Crystal, Case, Functional, Remark, Result
In vacancy with added H near the amorphous HfO2/amorphous In3GaZn2O8 interface, "in the amorphous In3GaZn2O8, 3.2 Å away from interface 1", TASK, one site in one model; one charge is only metastable; the glass itself may hold the carrier; includes a wider rearrangement of the stack; the same calculation in HSE06 missed its lab check, Fermi level above the amorphous In3GaZn2O8 VBM at which charge states +1 and 0 have equal formation energy -0.26 eV
O vacancy with added N near the amorphous Al2O3/amorphous In3GaZn2O8 interface, "in the amorphous Al2O3, 5.2 Å away from interface 1", HSE06, one site in one model; this method missed its lab check, Fermi level above the amorphous In3GaZn2O8 VBM at which charge states +1 and 0 have equal formation energy 1.48 eV; Fermi level above the amorphous In3GaZn2O8 VBM at which charge states 0 and -1 have equal formation energy 2.00 eV